First-principles data

(100)-oriented Si<sub>0.5</sub>Ge<sub>0.5</sub> with a 2×1 surface whose dimer atoms each carry one H, etch step (*Ge)(*Si)(*SiH)GeH + H2O(g) → (*Si)(*SiH)GeH(OH) + *GeH (H2O breaking the Ge-Ge back bond), reacting Ge with initial Ge–H 1.54 Å, Ge–Si 2.40 and 2.46 Å and Ge–Ge 2.44 Å, 2.44 Å bond cleaved, 1.22 nm² supercell
functional: r²SCAN+rVV10
remark: one random arrangement of the alloy
Ge–O distance of the newly created bond at the product geometry: 1.81 angstrom
Ge–H distance of the newly created bond at the product geometry: 1.53 angstrom